r2SCAN+rVV10 predicts that Bi$_{2}$NiS$_{6}$Si (P2$_{1}$/c) has a calculated minimum direct energy gap of 0.91 eV. HSE06 predicts that O$_{5}$Sc$_{2}$Se (P2$_{1}$/c) has a calculated minimum direct energy gap of 5.90 eV. HSE06+D3 predicts that CoIr2S5 (C2/c) has a calculated minimum direct energy gap of 0.83 eV and a ρ of 8.06 g/cm^3. r2SCAN+rVV10 gives BiS$_{4}$Te (C2/m) a calculated minimum direct energy gap of 0.90 eV. r2SCAN+U gives TiTa$_{3}$O$_{6}$ (titanium tantalum oxide) (R-3) a calculated minimum direct energy gap of 0.85 eV. HSE06 gives SrTcO$_{3}$ (strontium technetium oxide) (C2/c) a calculated minimum direct energy gap of 2.94 eV. HSE06 predicts that CaIn2Te4 (P4/nbm) has a calculated minimum direct energy gap of 1.32 eV. HSE06 gives PbY$_{2}$ZrO$_{6}$ (lead yttrium zirconium oxide) (R3) a calculated minimum direct energy gap of 4.05 eV. r2SCAN predicts that N$_{4}$Si$_{2}$Ti (P-3m1) has a calculated minimum direct energy gap of 1.92 eV. HSE06 gives hexagonal yttrium(III) hydroxide (P6$_{3}$/m) a calculated minimum direct energy gap of 5.59 eV. r2SCAN0 predicts that Cs$_{2}$LiCl$_{3}$ (cesium lithium chloride) (Pnma) has a calculated minimum direct energy gap of 7.44 eV, a ρ of 3.15 g/cm^3 and an energy above the lowest-energy combination of other phases of 8 meV/atom. r2SCAN+U gives LaMnSnO$_{5}$ (lanthanum manganese tin oxide) (P31m) a calculated minimum direct energy gap of 1.95 eV.